La2PdRh2 (P4/mbm) by SevenNet-l3i5 (machine-learned potential) => lowest optical-branch frequency at the BZ center (negative for an imaginary mode) 23.78 1/cm
Cd3Hg2S5 (Imm2) by DFT-HSE06 => calculated direct band gap 1.292 eV
Pd3Pb2Se2 (R-3m), neutral Se vacancy, 28-atom cell, from the pure elements by r2SCAN+rVV10 => E_form 2.3 eV
Pb3Sn2Se4Te (R3m) by DFT-PBEsol => lowest optical-branch frequency at the BZ center (negative for an imaginary mode) 28.92 1/cm
AlCa5Mg4 (P4/mmm), neutral Ca_Al defect, pure-element reservoirs, 40-atom supercell by r2SCAN+D3(BJ) => E_form 0.6 eV
CrFe8Ge3 (P-1), intermediate pair configuration by DFT-r2SCAN => electronic DOS in a window of about ±0.4 eV centered on the Fermi energy 0.552 states/eV per atom, electron spin polarization in an energy window around EF -9.98 %, total spin magnetic moment of the cell 37.61 μB, maximum spin magnetic moment on a single atom 2.504 μB
Cu2PdSc8 (C2/m), (110) facet, 13.4 Å thick film by DFT-PBEsol => vacuum work function 3.2 eV
AgCd2AlO4 (I-42m) by MACE-MPA-0 (machine-learned potential) => bulk modulus B0 95 GPa